Calculated properties

| crystal | case | functional | remark | log10 of the equilibrium fractional coverage by the intact molecule, ignoring reactions (250 °C) |
|---|---|---|---|---|
| amorphous SiO2 surface with an OH density of 4.1 nm⁻² | (1-ethyl-1,4-cyclohexadiene)(ethylbenzene)ruthenium adsorbed on a full inhibitor layer of acetic acid (bound by AcOH + OH* → C2H3O2* + H2O; 3.4 per nm²), less one molecule per cell,, 1.45 nm² cell, gas at 10 Pa | transition-state theory on optB88-vdW//r2SCAN+rVV10 | not checked against measurements; crowded by its periodic images; one patch of a glass that a learned potential made; the slab has a lower form; with estimated vibrations | -4.9 |